Within transition-state theory on PBEsol with r2SCAN+rVV10's prefactor, a single Ru adatom at an A step (with a square microfacet) of Ir(111) (remark: the same calculation in r2SCAN+rVV10 missed its lab check on barriers; functionals disagree on its spin) is found to have a rate per path of hopping along the step's foot (25 °C) of 1.9e-08 s⁻¹, a rate per path of hopping along the step's foot (100 °C) of 0.00026 s⁻¹, a rate per path of hopping along the step's foot (250 °C) of 13 s⁻¹ and a rate per path of hopping along the step's foot (400 °C) of 5300 s⁻¹.
Within PBE0-D3(BJ) on r2SCAN+rVV10 geometries, the reaction Si-H + H2 → Si-H + H2 of one molecule with one Si-H bond in hydrogenated amorphous silicon (a-Si:H) containing 10% hydrogen (H₁₂Si₁₀₈ supercell) (at one 1.5 Å bond picked for a low product, with the attacked Si bonded to 1 H and 3 Si, and the leaving H to 1 Si) (remark: a learned potential made the glass) is found to have a computed gap of the cell at Γ (before the molecule comes) of 2.33 eV, a computed gap of the cell at Γ (with the molecule beside it, before it reacts) of 2.34 eV, a computed gap of the cell at Γ (at the transition state) of 2.19 eV and a computed gap of the cell at Γ (in the product) of 2.34 eV.
the gas-phase reaction ZnCl(NHEt) → ZnCl(NH2) + C2H4 was studied in PBE0-D3(BJ), where its magnitude of the transition state's imaginary frequency equals 1188 cm-1, its C-H distance in the transition state (breaking bond) equals 1.701 Å, its N-C distance in the transition state (breaking bond) equals 1.562 Å and its N-H distance in the transition state (forming bond) equals 1.155 Å.
the isolated neutral H–I diatomic system (lowest electronic state found, relative to the separate atoms) was studied in scalar-relativistic ωB97M-V (remark: not checked against measurements), where its interaction energy (1.2 Å apart) equals -0.036 eV and its interaction energy (1.3 Å apart) equals -1.799 eV.
Within HSE06 on r2SCAN geometries, an O atom (bonded to 4 In at 2.19 to 2.38 Å) in indium gallium oxide (amorphous, 1 In per 1 Ga) (defect-free, quenched sample 3) (remark: such values missed their lab check; a learned potential made the glass) is found to have a quadrupole coupling C_Q of ¹⁷O of -1.57 MHz.
the gas-phase reaction GeBr4 + H2S → GeBr3(SH) + HBr was studied in transition-state theory on r2SCAN-D4//PBE0-D3(BJ) (remark: not checked against measurements; the barrier from the reactants' complex may be much higher), where its log10 of the rate per molecule in s⁻¹ under 100 Pa of the co-reactant (200 °C) equals -9.1, its log10 of the rate per molecule in s⁻¹ under 100 Pa of the co-reactant (300 °C) equals -7.0 and its log10 of the rate per molecule in s⁻¹ under 100 Pa of the co-reactant (400 °C) equals -5.4.
An In atom (bonded to 5 O; 3.83 Å from the defect) at an O vacancy holding one H (charge +1; as H on metal; the missing O was bonded to 1 In, 1 Ga and 1 Zn; nearest metals Ga at 1.8 Å, In at 2.1 Å, Zn at 2.4 Å, In at 3.2 Å and Zn at 3.3 Å) in amorphous 4:2:3 indium-gallium-zinc oxide was studied in r2SCAN (remark: not checked against measurements; a learned potential made the glass; without the cell's charged background, about 0.2 eV higher per unit of positive charge; with the core hole its sign may differ), where its initial-state In 1s binding-energy shift (relative to its element's mean in the defect-free film) equals 0.42 eV and its initial-state In 1s binding-energy shift (relative to the same atom without the defect) equals 0.24 eV.
Within r2SCAN, a-In₂O₃ with interstitial O (at a site where it rests at charge 0 as a peroxide ion, with O bonded to In at 2.24 Å, In at 2.37 Å, In at 2.47 Å, and O bonded to In at 2.28 Å, In at 2.29 Å, In at 2.31 Å) (remark: a learned potential made the glass; not checked against measurements, and a related check on crystals missed; a single hole may be bound too weakly; one site in one model) is found to have a transition level below conduction band (0/-1) of 0.18 eV, a transition level below conduction band (-1/-2) of 0.45 eV, a transition level above valence band (0/-1) of 1.00 eV and a transition level above valence band (-1/-2) of 0.73 eV.
Within HSE06 + Boltzmann transport with a constant mean free path, L12 Mg3In [Pm-3m] (r2SCAN structure) (remark: the same calculation in r2SCAN missed its lab check; the mean Hall coefficient's sign depends on the scattering that is assumed) is found to have an ordinary weak-field Hall coefficient at 295 K (negative if electron-like) of 0.078 ×10⁻¹⁰ m³/C.
Tetrakis(dimethylamido)hafnium adsorbed on a full inhibitor layer of bis(dimethylamino)dimethylsilane (bound by SiMe2(NMe2)2 → SiC6H17N2* + ½ H2; 2.0 per nm²) on bare Mo(110) slab (1.54 nm² cell, gas at 10 Pa) was studied in transition-state theory on rev-vdW-DF2//r2SCAN+rVV10 (remark: not checked against measurements; with estimated vibrations), where its log10 of the equilibrium fractional coverage by the intact molecule, ignoring reactions (250 °C) equals -10.7.
The reaction Si2H6(g) + H* → SiH3* + SiH4(g) (exchange with a surface group; the molecule's Si atom gives one of its own H atoms to the leaving group, and takes the surface's) at a surface Si atom on H/Si(001)-(2×1) with ε∥ = +1.5% (2.44 nm² cell) was studied in transition-state theory on ωB97M-V//r2SCAN+rVV10 (remark: not checked against measurements), where its log10 of the rate of crossing the barrier in s⁻¹ (from the gas at 1 Torr, per free site, 400 °C) equals -8.7, its log10 of the rate of crossing the barrier in s⁻¹ (from the gas at 1 Torr, per free site, 600 °C) equals -6.1, its log10 of the rate of crossing the barrier in s⁻¹ (from the gas at 1 Torr, per free site, 800 °C) equals -4.4, its log10 of the rate of crossing the barrier in s⁻¹ (from the gas at 1 Torr, per free site, 1000 °C) equals -3.3, its log10 of the rate constant of crossing the barrier in s⁻¹ (from the adsorbed state, 400 °C) equals -1.7 and its log10 of the rate constant of crossing the barrier in s⁻¹ (from the adsorbed state, 600 °C) equals 1.6.
A Ga atom (bonded to 4 O; 3.83 Å from the defect) at an O vacancy (charge 0; the missing O was bonded to 3 Ga; nearest metals Ga at 1.6 Å, Ga at 1.6 Å, Ga at 2.3 Å, Ga at 3.3 Å and Ga at 3.7 Å) in gallium zinc oxide (amorphous, 5 Ga per 1 Zn) was studied in r2SCAN (remark: such values missed their lab check; a learned potential made the glass), where its quadrupole coupling C_Q of ⁷¹Ga equals -15.4 MHz and its field-gradient asymmetry η equals 0.74.
The reaction O-AlMe2* + O3 → O-AlMe(CH2-OOOH)* (oxidant's insertion; following O-H* + AlMe3 → O-AlMe2* + CH4; the grafted Al is bonded to one O and one OH of the surface) on hydroxylated α-Al2O3(0001), with 15.3 bridging OH per nm² (1.37 nm² cell) was studied in RPBE//r2SCAN+rVV10 (remark: not checked against measurements; a higher saddle may lie on the way; an electron probably moves on adsorption; its electronic state is in doubt; one determinant describes ozone poorly; the surface has already gained unpaired spins), where its activation barrier (from the adsorbed state) equals 0.84 eV and its overall barrier (largest rise from any state to a later one) equals 0.86 eV.
Within r2SCAN, Zn on Si's site in beta-Si3N4 [P63/m] (in its lowest form at each charge) (remark: not checked against measurements) is found to have a relaxation volume (charge -1, Fermi level at the valence band top) of 8.7 Å³ and a relaxation volume (charge -1, Fermi level at the conduction band bottom) of 6.4 Å³.
Within ωB97X-D3(BJ), gaseous BrF2⁺ (singlet, cation of: bromine difluoride) is found to have a zero-point energy of 0.117 eV.
Within B2GP-PLYP-D3(BJ)//ωB97X-D3(BJ), the process SiHFBr(g) + e⁻ → SiHF(g) + Br⁺(g) + 2e⁻ (remark: not checked against measurements) is found to have a thermochemical threshold energy at 0 K of 14.38 eV.
Within RPBE//rev-vdW-DF2, CH₃C(CH₂)C(CH₃)CH₃ adsorbed on the Ru(0001) surface (remark: the same calculation in rev-vdW-DF2 missed its lab check) is found to have a formation energy (against CH4(g) and H2(g)) of 5.91 eV.
Within ωB97X-D3(BJ), gaseous GaMe3(AsH3) (name: (arsine)trimethylgallium) is found to have a Hirshfeld charge on the Ga atom of 0.38 e, a Hirshfeld charge on each methyl ligand of -0.20 e and a Hirshfeld charge on the arsine ligand of 0.23 e.
An O atom (bonded to 1 In and 2 Ga; 3.80 Å from the defect) at an O vacancy (charge 0; the missing O was bonded to 3 In and 1 Ga; nearest metals In at 1.7 Å, In at 2.2 Å, Ga at 2.2 Å, In at 2.3 Å and Ga at 3.5 Å) in InGaZnO₄ (amorphous) was studied in LAK on r2SCAN geometries (remark: such values missed their lab check; a learned potential made the glass; it may ionize in a larger cell), where its quadrupole coupling C_Q of ¹⁷O equals 4.80 MHz.
P replacing Mo at the (114)[11̄0] STGB in C11b MoSi₂ (most stable site, one solute atom per 0.81 nm²) was studied in r2SCAN, where its shortest P-Si distance from the solute equals 2.20 Å, its shortest P-Mo distance from the solute equals 2.59 Å, its Bader charge of the P solute equals -1.49 e and its Voronoi volume of the P solute equals 14.1 Å³.
Within HSE06, Cr_Ga in beta-gallium oxide [#12] (in its lowest form at each charge) (remark: the supercell may bias an open shell's anisotropy; not checked against measurements) is found to have a change in formation energy at a hydrostatic volume change of -1.5% (charge +1, Fermi level at the valence band top) of -40 meV, a change in formation energy at a hydrostatic volume change of +1.5% (charge +1, Fermi level at the valence band top) of 39 meV, a change in formation energy at -2% biaxial strain in the (001) plane (charge +1, Fermi level at the valence band top) of -99 meV, a change in formation energy at +2% biaxial strain in the (001) plane (charge +1, Fermi level at the valence band top) of 185 meV, a change in formation energy at -1% strain under uniaxial stress along [100] (charge +1, Fermi level at the valence band top) of -21 meV and a change in formation energy at +1% strain under uniaxial stress along [100] (charge +1, Fermi level at the valence band top) of 23 meV.
Within rev-vdW-DF2, CoCp(CO)2 adsorbed on bare W(110) (coverage 0.88 per nm², reacted: split into CoC6H5O (on W) and CO (on W), 1 Co-C bond opened) (remark: the same calculation in r2SCAN+rVV10 missed its lab check; other products may be lower) is found to have a reactive adsorption energy from the gas (negative if exothermic) of -4.62 eV.
Within transition-state theory on optB88-vdW//r2SCAN+rVV10, the reaction HfCl4 → HfCl3* + Cl* at a full inhibitor layer of 3-hexyne (bound by hexyne → C6H9* + H*; 2.6 per nm²), less one molecule per cell, on bare C54-TiSi2(001) (1.57 nm² cell, gas at 10 Pa) (remark: not checked against measurements; from a constrained structure, not a true saddle; the product can fall back, so it assumes a further step that takes 1 s; the slab has a lower form; with estimated vibrations) is found to have a log10 of the net rate per site in s⁻¹, ignoring competing reactions (150 °C) of -5.7, a log10 of the net rate per site in s⁻¹, ignoring competing reactions (250 °C) of -4.6 and a log10 of the net rate per site in s⁻¹, ignoring competing reactions (350 °C) of -3.8.
Va_B-Hᵢ in hexagonal boron nitride (at the measured lattice, charge -1, spin 1/2, about C2v symmetry) was studied in HSE06, where its net spin on all the B atoms equals 0.02 electrons, its net spin on all the H atoms equals 0.02 electrons and its net spin on all the N atoms equals 0.96 electrons.